RPBE//rev-vdW-DF2 gives the *Ta(CH3O)2(NH) + *H → *Ta(CH3O)(NH) + *CH3OH step over N-terminated ε-phase TaN(10-11) (remark: this method puts whole depositions too far uphill) an energy of reaction with all species adsorbed separately of 1.58 eV.